DFT results

At the r²SCAN level, BaSrAuIn [Amm2] shows an In 5p PDOS per atom integrated over occupied states of 3.0 and a mean energy of the filled indium 5p states measured from the Fermi level of -1.43 eV.
According to r²SCAN, Co2Pd [P-3m1] has a Co 3d PDOS per atom integrated over occupied states of 7.7, a mean energy of the filled cobalt 3d states measured from the Fermi level of -2.71 eV, a Pd 4d PDOS per atom integrated over occupied states of 9.3 and a mean energy of the filled palladium 4d states measured from the Fermi level of -3.47 eV.
At the r²SCAN level, Ni2PdSc4Zn [R-3m] shows a Sc 3d PDOS per atom integrated over occupied states of 1.9, a mean energy of the filled scandium 3d states measured from the Fermi level of -2.07 eV, a Ni 3d PDOS per atom integrated over occupied states of 8.9, a mean energy of the filled nickel 3d states measured from the Fermi level of -1.95 eV, a Pd 4d PDOS per atom integrated over occupied states of 9.3 and a mean energy of the filled palladium 4d states measured from the Fermi level of -3.96 eV.
At the r²SCAN level, ordered Ba0.75Ca0.25Mg2 [R3m] shows a Ba 5p PDOS per atom integrated over occupied states of 6.0 and a mean energy of the filled barium 5p states measured from the Fermi level of -14.06 eV.
According to r2SCAN+rVV10, C13H10BrNO [P-1] has a C 2p PDOS per atom integrated over occupied states of 2.8, a mean energy of the filled carbon 2p states measured from the valence band edge of -4.73 eV, a H 1s PDOS per atom integrated over occupied states of 0.7, a mean energy of the filled hydrogen 1s states measured from the valence band edge of -5.89 eV, an O 2p PDOS per atom integrated over occupied states of 4.7 and a mean energy of the filled oxygen 2p states measured from the valence band edge of -3.11 eV.
According to r²SCAN, Au4Ba3La [Pm] has an Au 5d PDOS per atom integrated over occupied states of 9.8 and a mean energy of the filled gold 5d states measured from the Fermi level of -4.70 eV.
According to r²SCAN, Ca3SeO6 [P21/c] has a Se 4p PDOS per atom integrated over occupied states of 1.4, a mean energy of the filled selenium 4p states measured from the valence band edge of -5.77 eV, an O 2p PDOS per atom integrated over occupied states of 5.1 and a mean energy of the filled oxygen 2p states measured from the valence band edge of -1.98 eV.
At the r²SCAN level, SnY [Cmcm] shows an Y 4d PDOS per atom integrated over occupied states of 2.1, a mean energy of the filled yttrium 4d states measured from the Fermi level of -1.88 eV, a Sn 5s PDOS per atom integrated over occupied states of 1.3, a mean energy of the filled tin 5s states measured from the Fermi level of -7.67 eV, a Sn 5p PDOS per atom integrated over occupied states of 3.0 and a mean energy of the filled tin 5p states measured from the Fermi level of -2.48 eV.
According to r²SCAN, PdZn4 [Cmmm] has a Pd 4d PDOS per atom integrated over occupied states of 9.6, a mean energy of the filled palladium 4d states measured from the Fermi level of -3.34 eV, a Zn 3d PDOS per atom integrated over occupied states of 10 and a mean energy of the filled zinc 3d states measured from the Fermi level of -7.83 eV.
According to r²SCAN, La8Ag2Al [C2/m] has an Al 3p PDOS per atom integrated over occupied states of 2.1 and a mean energy of the filled aluminum 3p states measured from the Fermi level of -1.26 eV.
At the r2SCAN+rVV10 level, AsBa4I2P [P2/m] shows a Ba 5p PDOS per atom integrated over occupied states of 6.0, a mean energy of the filled barium 5p states measured from the valence band edge of -12.84 eV, an As 4s PDOS per atom integrated over occupied states of 1.8, a mean energy of the filled arsenic 4s states measured from the valence band edge of -8.27 eV, an As 4p PDOS per atom integrated over occupied states of 5.0 and a mean energy of the filled arsenic 4p states measured from the valence band edge of -0.32 eV.
At the r²SCAN level, B2Fe2Rh5Zn [P4/mbm] shows a Fe 3d PDOS per atom integrated over occupied states of 6.4, a mean energy of the filled iron 3d states measured from the Fermi level of -3.90 eV, a Rh 4d PDOS per atom integrated over occupied states of 8.4, a mean energy of the filled rhodium 4d states measured from the Fermi level of -3.13 eV, a Zn 3d PDOS per atom integrated over occupied states of 9.9 and a mean energy of the filled zinc 3d states measured from the Fermi level of -7.23 eV.
At the r²SCAN level, Al4Au4Ba3 [I-43m] shows a Ba 5p PDOS per atom integrated over occupied states of 6.0, a mean energy of the filled barium 5p states measured from the Fermi level of -13.90 eV, an Au 5d PDOS per atom integrated over occupied states of 9.7, a mean energy of the filled gold 5d states measured from the Fermi level of -5.07 eV, an Al 3p PDOS per atom integrated over occupied states of 2.6 and a mean energy of the filled aluminum 3p states measured from the Fermi level of -2.91 eV.
According to r2SCAN+rVV10, AgBa2InTe5 [Cmc21] has an In 5p PDOS per atom integrated over occupied states of 1.8, a Te 5s PDOS per atom integrated over occupied states of 1.8, a mean energy of the filled tellurium 5s states measured from the valence band edge of -10.59 eV, a Te 5p PDOS per atom integrated over occupied states of 4.8 and a mean energy of the filled tellurium 5p states measured from the valence band edge of -2.03 eV.
At the r²SCAN level, C3In3Nb4Zr2 [C2/c] shows an In 5p PDOS per atom integrated over occupied states of 2.2, a mean energy of the filled indium 5p states measured from the Fermi level of -3.07 eV, a C 2p PDOS per atom integrated over occupied states of 3.2 and a mean energy of the filled carbon 2p states measured from the Fermi level of -4.34 eV.
At the r²SCAN level, As4Ni3Sr2Zn [P-4m2] shows a Ni 3d PDOS per atom integrated over occupied states of 8.9, a mean energy of the filled nickel 3d states measured from the Fermi level of -1.86 eV, a Zn 3d PDOS per atom integrated over occupied states of 10, a mean energy of the filled zinc 3d states measured from the Fermi level of -7.94 eV, an As 4s PDOS per atom integrated over occupied states of 1.7 and a mean energy of the filled arsenic 4s states measured from the Fermi level of -11.50 eV.
According to r²SCAN, In2Nb5Ti4 [C2/m] has an In 5p PDOS per atom integrated over occupied states of 2.5 and a mean energy of the filled indium 5p states measured from the Fermi level of -2.48 eV.
According to r2SCAN+rVV10, As3La6SbSe2 [C2/m] has a La 5d PDOS per atom integrated over occupied states of 2.0, a La 4f PDOS per atom integrated over occupied states of 0.2, a mean energy of the filled lanthanum 4f states measured from the Fermi level of -2.21 eV, a Sb 5s PDOS per atom integrated over occupied states of 1.5, a mean energy of the filled antimony 5s states measured from the Fermi level of -9.13 eV and a Sb 5p PDOS per atom integrated over occupied states of 3.7.
According to r²SCAN, La3Mg3Ni2 [C2/m] has a La 5d PDOS per atom integrated over occupied states of 2.7, a mean energy of the filled lanthanum 5d states measured from the Fermi level of -1.54 eV, a La 4f PDOS per atom integrated over occupied states of 0.2, a mean energy of the filled lanthanum 4f states measured from the Fermi level of -1.26 eV, a Ni 3d PDOS per atom integrated over occupied states of 8.9 and a mean energy of the filled nickel 3d states measured from the Fermi level of -1.89 eV.
At the r2SCAN+rVV10 level, Sr3BiAs [Pmmn] shows an As 4p PDOS per atom integrated over occupied states of 5.0 and a mean energy of the filled arsenic 4p states measured from the valence band edge of -1.35 eV.
According to r²SCAN, LaPd2Zr [P4/mmm] has a Pd 4d PDOS per atom integrated over occupied states of 9.2 and a mean energy of the filled palladium 4d states measured from the Fermi level of -3.57 eV.
At the r²SCAN level, O4PdY2 [Pbca] shows an Y 4d PDOS per atom integrated over occupied states of 1.2, a mean energy of the filled yttrium 4d states measured from the valence band edge of -2.92 eV, a Pd 4d PDOS per atom integrated over occupied states of 8.6, a mean energy of the filled palladium 4d states measured from the valence band edge of -2.28 eV, an O 2p PDOS per atom integrated over occupied states of 4.9 and a mean energy of the filled oxygen 2p states measured from the valence band edge of -2.63 eV.
According to r²SCAN, ORb2S2Zn2 [C2/m] has a Rb 4p PDOS per atom integrated over occupied states of 6.0, a mean energy of the filled rubidium 4p states measured from the valence band edge of -10.21 eV, a Zn 3d PDOS per atom integrated over occupied states of 9.9, a mean energy of the filled zinc 3d states measured from the valence band edge of -5.64 eV, an O 2p PDOS per atom integrated over occupied states of 5.4 and a mean energy of the filled oxygen 2p states measured from the valence band edge of -1.50 eV.
According to r²SCAN, AsHSrZn [P4/nmm] has a H 1s PDOS per atom integrated over occupied states of 1.6 and a mean energy of the filled hydrogen 1s states measured from the valence band edge of -2.70 eV.